First-principles data

compound  space group  theory  mean distance from the P site to its 4 nearest neighbours [Å]
Y4P3F3  P2/m  DFT-PBE  2.813
ordered In<sub>0.25</sub>Ga<sub>0.5</sub>Al<sub>0.25</sub>P  Pm, monoclinic  DFT-PBEsol  2.406
Ga<sub>4</sub>Al<sub>2</sub>P<sub>5</sub>Sb  Pm, monoclinic  DFT-PBEsol  2.381
ordered In<sub>0.25</sub>Ga<sub>0.25</sub>Al<sub>0.5</sub>P  Pm, monoclinic  DFT (r2SCAN)  2.414
Ga<sub>2</sub>AlP<sub>3</sub>  Cm, monoclinic  DFT-PBE  2.384
InGaAlP3  Cm  DFT-PBE  2.449
In3AlP4  Pm  DFT (r2SCAN)  2.509
ordered In<sub>0.2</sub>Ga<sub>0.8</sub>P<sub>0.6</sub>Sb<sub>0.4</sub>  Cm, monoclinic  DFT-PBEsol  2.432
ordered In<sub>0.6</sub>Ga<sub>0.2</sub>Al<sub>0.2</sub>P  Cm, monoclinic  DFT-PBE  2.502
Bi<sub>4</sub>PO<sub>4</sub>Br  C2/m, monoclinic  DFT-PBE  2.902
ordered In<sub>0.8</sub>Al<sub>0.2</sub>P  Cm, monoclinic  DFT-PBEsol  2.510
InGa2P3  Cm  DFT-PBE  2.452
In2Ga2P3Sb  Cm  DFT-PBE  2.504